Computed values

## La$_{3}$Pd$_{2}$Sn$_{4}$ [#12]
OFR2 results
remark: doubtful: it includes the strain energy of another functional's geometry
formation energy: -0.88 eV per atom

## Cd$_{2}$Zn$_{4}$S$_{3}$Se$_{3}$ [#6], Au on the Zn site (site 1 of 4), sublattice concentration 1/8
r2SCAN+D3(BJ) results
substitution energy: 2.71 eV

## UPtSn [P-62m]
PBEsol+D3(BJ)-ATM results
formation energy: -0.36 eV per atom

## RuIr3Si2 [Pmc21], Pt substituting for Ir (next to 6 Ir, 2 Ru and 5 Si), 1 in 12
r2SCAN+rVV10 results
remark: doubtful: it includes the strain energy of another functional's geometry
substitution energy: -0.05 eV

## Y6BSe3S2 [C2/m], (010) surface, 17.6 Å film
r2SCAN results
mean distance to the nearest neighbour: 2.679 Å
distance between the film's outermost nuclei: 16.11 Å
shortest distance between two atoms: 2.466 Å

## Nb4B2SnGe [P-6m2]
HSE06 results
calculated band gap: 0.00 eV

## chalcopyrite copper aluminum sulfide, Mo on the Al site, sublattice concentration 1/8
PBEsol results
net spin moment of the cell: 1 μB
largest spin moment on one atom: 0.592 μB

## Co$_{4}$NiCu [#174], Zn on the Cu site, sublattice concentration 1/6
r2SCAN results
remark: doubtful
net spin moment of the cell: 47.71 μB

## CsInBr2 [C2/c]
MACE-MPA-0 (machine-learned potential) results
remark: doubtful: it relaxed to a cell whose proportions differ from the given one's by over 8%
bulk modulus: 8 GPa

## Ag$_{3}$PSe$_{4}$ [#31], Sb on the Se site (site 1 of 3), sublattice concentration 1/16
r2SCAN+rVV10 results
net spin moment of the cell: 1 μB
largest spin moment on one atom: 0.257 μB

## Ba7Sr4Ca [P-3m1]
r2SCAN results
calculated band gap: 0.00 eV

## BaMg$_{6}$Ag$_{4}$ [#187], In on the Mg site (11-fold site), sublattice concentration 1/18
r2SCAN+SOC results
density of states within about 0.4 eV of the Fermi level: 0.499 states/eV per atom